Computed values

formula; space group; system; method; remark; result
YGaI4; C2/m; -; rVV10; -; "hole mass (harmonic mean over directions) 0.500 m_e; shear modulus (Hill average) 8.15 GPa; Young's modulus (Hill average) 20.75 GPa; Poisson's ratio (Hill average) 0.273"
CsGaSe2; C2/c; -; r2SCAN+SOC; -; hole mass (harmonic mean over directions) 1.679 m_e
Pt2Se6Sn; P-31m; 2D sheet, 2 monolayers; mBEEF; -; hole mass (harmonic mean over directions) 1.060 m_e
ordered ZnSi0.5Ge0.5P2; I-4; -; PBEsol+D3+SOC; -; hole mass (harmonic mean over directions) 0.259 m_e
LaO12Sc3Sn2Sr2; R3; -; DFT-PBEsol; -; "hole mass (harmonic mean over directions) 1.932 m_e; energy of mixing from SrLa2SnO6 and SrSc2SnO6 in the R3 structure -25.45 meV/atom"
S2Sb2Te; R3m; 2D sheet, 2 monolayers; DFT-r2SCAN; -; hole mass (harmonic mean over directions) 0.714 m_e
AsAuCs2; Cmcm; -; TASK; -; hole mass (harmonic mean over directions) 1.244 m_e
beta-InSe; -; 2D sheet, 1 ML; DFT (LDA); -; hole mass (harmonic mean over directions) 3.617 m_e
ordered AlSi0.5Ge0.5O3; P31m; -; DFT-PBEsol; -; "hole mass (harmonic mean over directions) 0.752 m_e; shear modulus (Hill average) 79.13 GPa; Young's modulus (Hill average) 200.6 GPa; highest zone-centre vibration of the computed cell 862.6 cm⁻¹; energy of mixing from AlGeO3 and AlSiO3 in the P-31m structure -11.49 meV/atom; Poisson's ratio (Hill average) 0.267"
Cs2PdTe2; Pbam; -; r2SCAN+D3(BJ); -; hole mass (harmonic mean over directions) 1.971 m_e
CaRb2SSe3Zn2; Cm; -; DFT (LDA); -; "hole mass (harmonic mean over directions) 0.665 m_e; energy of mixing from Rb2CaZn2Se4 and Rb2CaZn2S4 in the C2/m structure 9.486 meV/atom"
rhombohedral GeO4Zn2; -; -; WC; -; hole mass (harmonic mean over directions) 3.510 m_e
BrCd2Cl3F2K2; Pm; -; PBEsol+D3; doubtful; hole mass (harmonic mean over directions) 1.367 m_e
HfS3Se3Zr2; R3; 2D sheet, 3 monolayers; rVV10; -; hole mass (harmonic mean over directions) 0.224 m_e
ordered MgAs1.75P0.25; P1; -; DFT-PBEsol; -; "hole mass (harmonic mean over directions) 0.821 m_e; shear modulus (Hill average) 16.81 GPa; Young's modulus (Hill average) 45.00 GPa; highest zone-centre vibration of the computed cell 366.7 cm⁻¹; energy of mixing from MgP2 and MgAs2 in the Pna21 structure 7.256 meV/atom; Poisson's ratio (Hill average) 0.339"
TlInB2O6; R-3; -; DFT-PBEsol; -; "hole mass (harmonic mean over directions) 1.484 m_e; energy of mixing from InBO3 and TlBO3 in the R-3c structure -1.052 meV/atom"
ordered Cs0.5K0.5MgSb; P4mm; -; DFT-r2SCAN; -; "hole mass (harmonic mean over directions) 0.527 m_e; shear modulus (Hill average) 11.59 GPa; Young's modulus (Hill average) 28.79 GPa; elastic constant C11 51.82 GPa; elastic constant C12 6.15 GPa; elastic constant C13 10.76 GPa"
Cd3S2Se2Te2Zn3; Cm; -; DFT-PBEsol; doubtful: the gap is so narrow that the bands may be inverted; hole mass (harmonic mean over directions) 0.158 m_e
ordered Ga0.25Al0.75P0.5As0.5; Amm2; -; DFT-r2SCAN; -; "hole mass (harmonic mean over directions) 0.296 m_e; shear modulus (Hill average) 49.13 GPa; Young's modulus (Hill average) 122.9 GPa; Poisson's ratio (Hill average) 0.251; Vickers hardness (empirical estimate) 7.419 GPa; longitudinal speed of sound in a polycrystal 6.518 km/s"
Br6SnZr; C2/m; 2D sheet, 2 monolayers; r2SCAN+D3(BJ); doubtful; hole mass (harmonic mean over directions) 0.292 m_e
InNa2RhSe4; P2/m; -; DFT-r2SCAN; doubtful; hole mass (harmonic mean over directions) 0.686 m_e
Ag3As2Rb3; R-3m; -; DFT-r2SCAN; doubtful; hole mass (harmonic mean over directions) 0.892 m_e
GeS2; P21/c; -; PBEsol+D3(BJ); doubtful; hole mass (harmonic mean over directions) 0.768 m_e
ordered CaTlSBr0.75Cl0.25; R3m; -; vdW-DF-C09; -; hole mass (harmonic mean over directions) 0.553 m_e